Formula	Symmetry	Case	Method	Remark	Result
Cu	Fm$\bar{3}$m	indium impurity atom on the (111) facet, unreconstructed, with the B step (close-packed, with a triangular microfacet), on the vicinal (332) surface with terraces 11.7 Å wide, one In per 7.6 Å of step, with In as an adatom on the terrace, in an hcp hollow	PBEsol	-	Δz above the unrelaxed top layer of the terrace 2.17 Å; nearest In–Cu separation 2.66 Å
zinc-blende AlAs	F$\bar{4}$3m	Sb replacing Al ($\mathrm{Sb_{Al}}$), charge +2, no free-carrier scattering, 1e20 defects/cm³	PBEsol (partly with r2SCAN force constants) + T-matrix and Boltzmann transport	the same calculation in r2SCAN missed its lab check on dopants that give free carriers; from a small supercell, whose images affect the defect strongly	κ$_{L}$ (300 K, defect mass perturbation only) 34.5 W/mK
gas-phase reaction SiH2(NHtBu)2 → SiH2(NH2)(NHtBu) + Me2C=CH2	-	-	CCSD(T)//PBE0-D3(BJ)	not checked against measurements	H$_{TS}$ − H$_{reactants}$ at 298 K, single step 303.1 kJ/mol
amorphous SiO$_{2}$ with 4.1×10¹⁴ OH/cm²	-	reaction [C5H9O2]* + HfCp(NMe2)3 → NMe2* + [C5H9O2]Hf(C5H5)(NMe2)2 (HfCp(NMe2)3 = (cyclopentadienyl)tris(dimethylamido)hafnium) at a full inhibitor layer of pivalic acid (bound by tBuCOOH + OH* → C5H9O2* + H2O; 2.8 per nm²), less one molecule per cell,, 1.45 nm² cell, gas at 10 Pa	transition-state theory on ωB97M-V//r2SCAN+rVV10	not checked against measurements; from a constrained structure, not a true saddle; one patch of a glass that a learned potential made; the slab has a lower form; with estimated vibrations	log10 of the first-order rate constant for reaction of the adsorbed species, in s⁻¹, at 250 °C -4.4
decomposition of adsorbed CNH to adsorbed NH and adsorbed atomic carbon on the Rh(111) surface	-	-	RPBE//rev-vdW-DF2	-	energy barrier for the surface reaction from the adsorbed initial state 1.73 eV
bare (111) face of platinum	-	inhibitor layer of butanethiol (bound by BuSH → C4H9S* + ½ H2), 1.67 nm² cell	optB88-vdW//r2SCAN+rVV10	r2SCAN+rVV10 missed its lab check on layers' densities and losses	saturation uptake per unit area, until sites run out or further molecules gain over 1.7 eV less than the first 6.0 molecules per nm²
reaction of Si(OSiH$_{3}$)$_{2}$(OH)–OH (model compound for SiO$_{2}$) with HF and the H$_{3}$O⁺ ion that cleaves the Si–O linkage in water	-	3 further explicit waters, etchant at 1 mol/L, its parts already together, associative path	DLPNO-CCSD(T)/CBS//B3LYP-D4 plus ωB97M-V/SMD solvation	this method missed its lab check	ΔG of TS5 (Si–O cleavage) vs. separated reactants at 25 °C 30.3 kJ/mol; product-complex free energy at 25 °C, referenced to the free reactants -4.1 kJ/mol
P2O5-SiO2 glass with an atomic ratio Si:P of 8:1 (model composition Si$_{32}$P$_{4}$O$_{74}$)	-	one CO2 molecule, at one cell's bottleneck, in a ring of 8 Si, 2 P and 10 O atoms, centred 2.21 Å from the nearest atom of the undisturbed glass, closest contact C to O 2.60 Å, at the transition state	r2SCAN+rVV10	the glass is a bond-switching model	harmonic wavenumber ν̃ of the 7th highest guest mode in a rigid glass matrix 170 cm⁻¹; harmonic wavenumber ν̃ of the 8th highest guest mode in a rigid glass matrix 150 cm⁻¹
Mo(PF$_{2}$)(PF$_{3}$) on Mo(110)	-	-	rev-vdW-DF2	some starts fell apart, so it may be short-lived	net adsorbate charge (Bader partitioning of the electron density) -0.99 e; ΔΦ upon adsorption (1 adsorbate per 1.12 nm²) 0.25 eV; highest-frequency harmonic mode of the adsorbate 785 cm⁻¹
W substituting for Al at the Σ5 (210)[001] symmetric tilt grain boundary in L12 Al3Sc	-	2.68 solute atoms per nm²	r2SCAN	-	nearest-neighbour W–Al spacing (minimum) 2.70 Å; nearest-neighbour W–Sc spacing (minimum) 2.92 Å; solute-induced expansion normal to the boundary (relative to the clean boundary) 0.00 Å
MFM capacitor at 0 V (ferroelectric: tetragonal P4mm BaTiO$_{3}$ (001), both electrodes: Pt (001))	-	17 cation planes thick, ending in TiO2, at -1% biaxial strain, fcc Pt strained to fit the film, abrupt single-domain model, planes counted from the interface that the polarization points away from	r2SCAN+rVV10	not checked against measurements	mean cation Bader charge q$_{Bader}$ in cation plane 13 2.29 e; mean cation Bader charge q$_{Bader}$ in cation plane 14 1.56 e; mean cation Bader charge q$_{Bader}$ in cation plane 15 2.28 e; mean cation Bader charge q$_{Bader}$ in cation plane 16 1.56 e; mean cation Bader charge q$_{Bader}$ in cation plane 17 2.12 e
gaseous HfCl2(OH)2	-	name: dichlorodihydroxohafnium	B2GP-PLYP-D3(BJ)//ωB97X-D3(BJ)	not checked against measurements	vertical ionization potential 11.26 eV; adiabatic IP 10.68 eV; EA (adiabatic) 0.16 eV; VDE (anion) 2.07 eV
Br/1H-WS$_{2}$ (one Br atom, free-standing monolayer, one top-side V_S)	-	-	r2SCAN+rVV10	bonds of the sheet break open; the atom probably desorbs more easily than it passes	zero-point correction to the barrier to pass through the sheet from where it lands (from above) 0.00 eV
B2 NiAl	Pm$\bar{3}$m	Rh replacing Al ($\mathrm{Rh_{Al}}$)	RPBE	not checked against measurements	isotropic elastic dipole (positive for lattice expansion) 1.5 eV
TiN(001)/a-ZrO$_{2}$/TiN(001) (+5.2 O/nm²)	-	O atom (bonded to 2 Zr at 1.91 to 2.00 Å with an angle of 160°; 4.3 Å into the amorphous ZrO2 from the electrode's outer plane) in a stack	PBEsol ΔSCF on r2SCAN geometries	atoms' shifts narrowly missed their lab check; one small model of the interface; the shift's zero is unsure by a few tenths of an eV	O 1s peak shift toward higher binding energy from the average position in a-ZrO$_{2}$ at 3 to 5.5 Å from the metal surface -0.52 eV; O 1s BE shift excluding final-state screening, referenced to the mean line of the amorphous ZrO$_{2}$ region 3 to 5.5 Å from the metal -0.57 eV; final-state (relaxation) component of the O 1s chemical shift referenced to the mean peak position in amorphous ZrO$_{2}$ at 3 to 5.5 Å from the metal 0.05 eV
adsorbate-free α-Al$_{2}$O$_{3}$(0001)	-	ordered monolayer of the thiol C6H6S (R-SH → RS* + H*, R = phenyl, H* on a surface anion), 2.56 molecules per nm², 1 per cell	rev-vdW-DF2	this kind of calculation missed its lab check; such tilts were far too large	polar angle of the tail axis measured from the substrate normal 80 °
gas-phase reaction IrCp(cod) → IrCp + cod	-	cod: 1,5-cyclooctadiene	PBE0-D3(BJ)	not checked against measurements	bond dissociation energy at 298 K (as an enthalpy) 501.4 kJ/mol; ΔS$_{rxn}$ at 298 K and 1 bar 213 J/(mol K)
amorphous Si$_{3}$N$_{4}$, surface groups: 4.3 NH$_{2}$/nm² + 4.3 NH/nm²	-	GeCl4 adsorbed, 1.16 nm² cell, gas at 10 Pa	transition-state theory on rev-vdW-DF2//r2SCAN+rVV10	not checked against measurements; includes a surface proton's move; one patch of a glass that a learned potential made; the slab has a lower form	lg θ$_{eq}$ for molecular adsorption at 250 °C, with no reactions considered -4.1
isolated system of one neutral potassium atom and one neutral antimony atom	-	lowest electronic state found, relative to the separate atoms	scalar-relativistic ωB97M-V	not checked against measurements	potential energy of interaction with the atoms 2 Å apart 4.279 eV; potential energy of interaction with the atoms 2.2 Å apart 2.107 eV; potential energy of interaction with the atoms 2.4 Å apart 0.668 eV; potential energy of interaction with the atoms 2.6 Å apart -0.257 eV; potential energy of interaction with the atoms 2.8 Å apart -0.862 eV
CO$_{2}$ on the Ni/Si-terminated NiSi(010) surface (b < a < c setting)	-	-	optB88-vdW//rev-vdW-DF2	the same calculation in rev-vdW-DF2 missed its lab check	adsorption energy (negative values indicate binding) -1.06 eV; formation energy referenced to gas-phase H$_{2}$O, CH$_{4}$ and H$_{2}$ 0.81 eV
B-Nb$_{2}$O$_{5}$	-	Y replacing Nb ($\mathrm{Y_{Nb}}$), with the pure elements as reservoirs	HSE06	a hybrid suits this metal reservoir poorly; not checked against measurements	midgap formation energy 0.82 eV; equilibrium charge state for a mid-gap Fermi level -2 e; formation energy E$_{f}$ of the defect with charge 0 for a Fermi level at the top of the valence band 1.84 eV; formation energy E$_{f}$ of the defect with charge -2 for a Fermi level at the top of the valence band 4.99 eV
β-Ga$_{2}$O$_{3}$ film (C2/m phase, (001) orientation, free-standing, 6 cation layers)	-	indexed on a 12.2 × 3.0 × 5.8 Å cell, in-plane lattice relaxed, with areas as cut, bare	one-shot HSE06 on r2SCAN+rVV10 orbitals and geometries	not checked against measurements; the k-mesh can miss a band edge	E$_{vac}$ − E$_{VBM}$ averaged over both surfaces 9.26 eV; mean electron affinity of the two faces 6.17 eV; calculated E$_{gap}$ (counting any surface states) 3.09 eV
step NH$_{3}$* + Cl* → NH$_{2}$* + HCl* on CoSi$_{2}$(111) with Si termination	-	-	RPBE//rev-vdW-DF2	a lower minimum lies just before the saddle	ΔE‡ from the separately adsorbed reactants 0.95 eV
an isolated pair of neutral Cd and Lu atoms	-	lowest electronic state found, relative to the separate atoms	scalar-relativistic LDA	not checked against measurements	potential energy of interaction with the atoms 0.9 Å apart 393.5 eV; potential energy of interaction with the atoms 1 Å apart 243.0 eV; potential energy of interaction with the atoms 1.1 Å apart 154.8 eV; potential energy of interaction with the atoms 1.2 Å apart 100.6 eV; potential energy of interaction with the atoms 1.3 Å apart 66.17 eV; potential energy of interaction with the atoms 1.4 Å apart 43.91 eV
electron-attachment-induced fragmentation of vapor-phase WF$_{2}$Cl$_{2}$ into WFCl$_{2}$⁻ and neutral F	-	-	ωB97M-V//ωB97X-D3(BJ)	not checked against measurements; a ground state's spin is unsure	0 K thermochemical threshold energy 3.54 eV
aqueous-phase scission of the silicon–oxygen bond in Si(OSiH$_{3}$)$_{3}$-OSiH$_{3}$ (a molecular model for SiO$_{2}$) by HF	-	3 further explicit waters, etchant at 1 mol/L, associative path	B3LYP-D4/C-PCM	this method missed its lab check	Gibbs free energy rise ΔG (25 °C, between the two barrier-defining points of ωB97M-V) 78.8 kJ/mol
decomposition of surface-bound CHCHCHCHCHCH to surface-bound CHCHCHCHCHC and hydrogen adatom on Co(0001)	-	-	r2SCAN+rVV10//rev-vdW-DF2	the same calculation in rev-vdW-DF2 missed its lab check; its magnetic state may differ from rev-vdW-DF2's	energy barrier for the surface reaction from the adsorbed initial state 0.68 eV
gas-phase reaction RuCl3 + SiH4 → RuHCl2 + SiH3Cl	-	-	transition-state theory on PBE0-D3(BJ)	not checked against measurements; the reactants first form a complex; oxidative addition wasn't searched	log10 k$_{eff}$ (s⁻¹) per molecule at 100 Pa co-reactant pressure and 200 °C 5.5; log10 k$_{eff}$ (s⁻¹) per molecule at 100 Pa co-reactant pressure and 300 °C 5.1; log10 k$_{eff}$ (s⁻¹) per molecule at 100 Pa co-reactant pressure and 400 °C 4.7
2H-WS2	P63/mmc	vacancy of S next to a vacancy of S, 2H polytype, at the measured lattice, charge 0, atom: W with 4 S at 2.39 Å and 2 W at 2.83 Å, 2.3 Å from the defect	HSE06 ΔSCF on r2SCAN geometries	such values missed their lab check, which had only other elements	W 4f core-level shift (CLS) referenced to the ideal bulk crystal -0.10 eV
neutral complex [Ta(C$_{4}$H$_{5}$NO$_{4}$)(OH)$_{3}$] in water	-	distorted octahedral, singlet, ligand bound by 1 amine N and 2 carboxyl O; ligand, in any protonation state: L-aspartate	ωB97M-V/SMD//B3LYP-D4 with no outer waters	-	highest occupied MO energy -10.499 eV; lowest unoccupied molecular orbital (LUMO) energy (state may be diffuse) 0.708 eV; Gibbs energy of solvation in a continuum solvent -163.4 kJ/mol; magnitude of the dipole moment 11.71 D
MoP	P$\bar{6}$m2	freestanding (10$\bar{1}$0) thin film (t = 1.68 nm), 12 atomic layers, unlike faces with the top one P-terminated	RPBE on rescaled r2SCAN geometries	-	Fermi-level DOS per atom 0.549 states/(eV atom)
Hf$_{0.5}$Zr$_{0.5}$O$_{2}$:Ce (Pca2₁, Ce on 6.25% of cation sites)	-	clamped to the polar phase's (001) plane at +2% biaxial strain, in its own lowest orientation, one quasi-random Hf15Zr15Ce2O64 cell	r2SCAN+rVV10	-	average Bader charge of Ce 2.42 e; average Bader charge of Hf 2.73 e; average Bader charge of Zr 2.69 e; average Bader charge of O -1.35 e